HSE06 gives a pair made of Mg on a lattice site and Si on a lattice site in C (carbon) in Fd-3m (charge +1, spin 1/2, about Cs symmetry, nucleus: Mg with 9 C at 1.82 to 2.12 Å and 1 Si at 2.23 Å, part of the defect, 1.85 Å from the atom with the most spin) (remark: probably depends on the cell's size; the isotropic part lacks core polarization) a principal ²⁵Mg hyperfine value (smallest in size) of 3.04 MHz, a principal ²⁵Mg hyperfine value (middle in size) of -3.05 MHz and a principal ²⁵Mg hyperfine value (largest in size) of 3.10 MHz.
r2SCAN gives an O atom (bonded to 2 In and 1 Ga; 2.78 Å from the defect) at an O vacancy holding one H (charge -1; as H on metal; the missing O was bonded to 1 In and 2 Ga; nearest metals Ga at 1.8 Å, Ga at 2.0 Å, In at 2.4 Å, Ga at 2.8 Å and In at 3.1 Å) in a-InGaO (In:Ga = 2:1) (remark: such values missed their lab check; a learned potential made the glass; it may ionize in a larger cell; metals trap two of the electrons, and in HSE06 such forms are almost never as stable as charge +1) a quadrupole coupling C_Q of ¹⁷O of 5.42 MHz and a field-gradient asymmetry η of 0.71.
DD-r2SCAN predicts that a pair made of an O atom occupying a N lattice site and O at an interstitial site in β-silicon nitride in P63/m (on the N site with 3 Si neighbours at a mean 1.74 Å, net spin 1 μB at charge -2 and 0 μB at charge -3) (remark: one charge is never the lowest (negative U); such values missed their lab check) has a vertical photoionization energy (electron release from charge -3) of 3.59 eV and a vertical emission energy if radiative (hole capture at charge -3) of 3.36 eV.
ωB97X-D3(BJ) predicts that the gas-phase In(CH3)Cl2···Al(CH3)3 adduct formed prior to ligand exchange to In(CH3)2Cl and Al(CH3)2Cl (singlet) has an entropy at 298 K and 1 bar relative to the separated reactants of -189.5 J/(mol K), a In-Al distance (additional bond between the two reactants) of 2.66 Å, a In-Al Mayer bond order (additional bond between the two reactants) of 0.22, a C-Al distance (additional bond between the two reactants) of 2.20 Å, a C-Al Mayer bond order (additional bond between the two reactants) of 0.54 and a total Hirshfeld charge on the first reactant's atoms of -0.05 e.
harmonic transition-state theory on rev-vdW-DF2 gives HCOOH* decomposition into HCO* and OH* on the Ru(10-15) surface carrying 1.8 acac groups per nm² (1.69 nm² cell, acac: acetylacetonate) (remark: this method missed its lab check on clean surfaces' barriers; any barrier to entering the layer is left out) a log10 of the reaction probability per collision from the gas (300 °C, if the layer doesn't block it) of 0.0.
HSE06 on r2SCAN+rVV10 geometries predicts that barium and tungsten co-doped ZrO2, antipolar orthorhombic phase (Pbca), at 6.25% and 6.25% of cation sites, respectively (stress-free, one quasi-random Zr28Ba2W2O64 cell) (remark: not checked against measurements) has an energy relative to the polar Pca21 phase of 4.4 meV per formula unit.
r2SCAN on HSE06 geometries gives Si on Hf's site next to Y on Hf's site in HfO2 in Pca21 (charge 0, spin 1/2, about C1 symmetry, nucleus: Hf with 7 O at 2.03 to 2.37 Å, 2.05 Å from the atom with the most spin) (remark: a lower, rearranged state exists; the electron may be partly the host's own) a net spin on the atom (in its Voronoi cell) of -0.007 electrons.
r2SCAN+rVV10 on rev-vdW-DF2 geometries gives an ordered monolayer of the amine C8H19N (R-NH2 → RNH2*, R = octyl) on bare Ir(111) surface (4.49 molecules per nm², 2 per cell) (remark: this kind of calculation missed its lab check; such changes were mostly too negative) a change in work function on coating of -3.44 eV.
r2SCAN gives a Zn atom (bonded to 4 O; 2.35 Å from the defect) at interstitial H (charge -1; as H on metal; nearest metals Zn at 1.7 Å, Zn at 1.8 Å, Zn at 2.3 Å, Zn at 2.4 Å and Zn at 2.7 Å) in amorphous Ga-Zn oxide (Ga:Zn = 1:1) (remark: such values missed their lab check; a learned potential made the glass; usually not the lowest form at this charge; includes a lasting rearrangement of the glass) a quadrupole coupling C_Q of ⁶⁷Zn of 25.5 MHz and a field-gradient asymmetry η of 0.26.
HSE06 gives interstitial H in amorphous In-Zn oxide (In:Zn = 1:3) (remark: a learned potential made the glass; the activation energy is too high, to judge by measurements) a standard deviation over samples of the long-range migration barrier from the deepest site (charge +1) of 0.18 eV.
rev-vdW-DF2 on r2SCAN+rVV10 geometries predicts that the reaction Al-O + HBr → Al-Br + H-O of one molecule with one Al-O bond in amorphous-phase Al2SiO5 (lowest found in a search over such bonds) (remark: barely checked against measurements; a learned potential made the glass; probably about 0.2 eV too low, to judge by coupled cluster on molecules; the search is unsure in glasses with a metal; the molecule may have easier ways to react) has a transition-state energy (relative to the free gas and the empty glass) of -0.11 eV.
rev-vdW-DF2 gives the reaction Rh(CH2CHCH2)(CO)2(g) + 17/6 O3(g) → Rh(s) + 3 CO2(g) + 2 CO(g) + 5/2 H2O(g) (remark: this method missed its lab check, putting depositions too far uphill) an electronic reaction energy of -20.56 eV, a reaction free energy with each gas at 1 bar (200 °C) of -22.81 eV, a reaction free energy with each gas at 1 bar (300 °C) of -23.29 eV and a reaction free energy with each gas at 1 bar (400 °C) of -23.76 eV.
r2SCAN predicts that an O vacancy holding one H in amorphous In-Sn oxide (In:Sn = 5:1) (remark: a learned potential made the glass; not checked against measurements; in r2SCAN it would probably ionise first at most sites) has a standard deviation over sites of the lowest single-hop barrier (charge +1, H moves among the metals) of 0.51 eV.
RPBE//rev-vdW-DF2 gives cleavage of the ring–SiCl3 bond in cyclo[C(CH3)(SiCl3)CHCHCHCH]*, giving (MeCp)* and SiCl3*, on the (021) face of ZrSi2 terminated by Si (axes c < a < b) (remark: further bonds break past the saddle; the reactant is unbound in this method, so this means little) an activation barrier from the adsorbed reactant of 1.16 eV.
ωB97X-D3(BJ) predicts that the gas-phase protolysis MoHCp(CO)3 + CH3OH → MoH(CH3O)(CO)3 + CpH has a Mo-C distance (reacting bond in the first reactant) of 2.31 Å, a Mo-C Mayer bond order (reacting bond in the first reactant) of 1.96, a Hirshfeld charge on the Mo in the first reactant of 0.30 e, a H-O distance (reacting bond in the second reactant) of 0.96 Å and a H-O Mayer bond order (reacting bond in the second reactant) of 0.98.
r2SCAN+rVV10 gives a shorted metal-ferroelectric-metal structure of Pca2_1 Hf0.5Zr0.5O2(001) with Ta(110) as top and bottom electrodes (8 cation planes thick, ordered alloy, bcc Ta strained to fit the film, abrupt single-domain model, polarization counted from cubic fluorite, polarized from bottom to top, with one O moved from the film's outermost layer into the electrode at the bottom interface, one per 79 Å², neutral cell, planes counted from the interface that the polarization points away from) (remark: not checked against measurements) a mean cation Bader charge in cation plane 1 of 2.30 e, a mean cation Bader charge in cation plane 2 of 2.66 e, a mean cation Bader charge in cation plane 3 of 2.67 e, a mean cation Bader charge in cation plane 4 of 2.67 e, a mean cation Bader charge in cation plane 5 of 2.67 e and a mean cation Bader charge in cation plane 6 of 2.67 e.
BEEF-vdW on rev-vdW-DF2 geometries predicts that an ordered monolayer of the phosphonic acid C11H25O3P (R-PO(OH)2 → RPO3H* + ½ H2, R = undecyl) on bare Pt(111) surface (remark: not checked against measurements; a small difference, which magnifies errors) has a reaction energy per added molecule (on going from 3.75 to 4.28 per nm², negative if favourable) of -1.3 eV.
r2SCAN with HSE06 band edges gives a B atom occupying a P lattice site in ordered Ga0.75Al0.25P in P-43m (an ordered alloy) (remark: a further charge may be stable) a highest stable charge of 0.00 e and a lowest stable charge of -2 e.
HISS gives a Ca atom occupying a Ga lattice site in monoclinic gallium oxide (on the Ga site with 6 O neighbours at a mean 2.00 Å, net spin 1 μB at charge 0 and 0 μB at charge -1) (remark: such values missed their lab check) a vertical emission energy if radiative (electron capture at charge 0) of 2.49 eV and a vertical photoionization energy (electron release from charge -1) of 5.33 eV.
r2SCAN+rVV10//rev-vdW-DF2 predicts that CH adsorbed on Ni-terminated δ-Ni2Si(100) (axes b < a < c) precovered with 15.3 Si per nm² (1.05 nm² cell) (remark: the same calculation in rev-vdW-DF2 missed its lab check on clean surfaces) has a formation energy (against CH4(g) and H2(g)) of 0.63 eV and a change in adsorption energy from the clean surface (positive if weaker) of -0.98 eV.
binary-encounter-Bethe (BEB) theory on G0W0 levels//ωB97X-D3(BJ) predicts that gaseous Mo(iPrCp)2H2 (name: dihydridobis(isopropylcyclopentadienyl)molybdenum) (remark: not checked against measurements) has a total electron-impact ionization cross section at 50 eV of 48.8 Å², a total electron-impact ionization cross section at 70 eV of 50.7 Å², a total electron-impact ionization cross section at 100 eV of 48.6 Å², a total electron-impact ionization cross section at 200 eV of 37.9 Å², a total electron-impact ionization cross section at 500 eV of 21.9 Å² and a total electron-impact ionization cross section at 1000 eV of 13.2 Å².
HISS predicts that a Si dangling bond (backed by two Si and one Ge) with added SH near the interface of SiO2 on Si0.5Ge0.5(001) strained to Si (0.8 Å into the Si0.5Ge0.5 from interface 2) (remark: one site in one model; the site was built around H, so may be tight; a lower structure may be missing; its depth differs with its charge; not checked against measurements) has a passivation reaction energy (negative if exothermic) exchanging atoms with orthorhombic S8 and H2 molecules (Fermi level at mid-gap of Si0.5Ge0.5) of -1.18 eV and a passivation reaction energy (negative if exothermic) from H2S, releasing 1/2 H2 (Fermi level at mid-gap of Si0.5Ge0.5) of -0.68 eV.
r2SCAN+rVV10 predicts that pyridine adsorbed on bare α-Al2O3(1-102) (coverage 0.82 per nm², intact) has a net Bader charge on the adsorbate of 0.01 e and a vacuum level shift on adsorption of -1.14 eV.
HSE06 predicts that one extra H2O molecule (intact or dissociated into two OH groups) in low-density a-InGaZnO4 (5.53 g/cm³) (mean over sites beside voids) (remark: a learned potential made the glass; not checked against measurements, and a related check on crystals missed) has an energy as two hydroxyls less that as the whole molecule of -0.41 eV.